The band of the rock of CH3 bonded to C (mixed with the rock of CH2 bonded to C and O; the highest in wavenumber of 3 such; 3 modes per cell) at the reacting site after the step O-H* + Hf(OEt)4 → O-Hf(OEt)3* + EtOH on α-cristobalite SiO₂(101) surface with 4.9 single silanol groups per nm² (A_cell = 1.6 nm²) was studied in rev-vdW-DF2 (remark: not checked against measurements; the product may have lower forms), where its infrared intensity (per cell, field normal to the surface) equals 26 km/mol.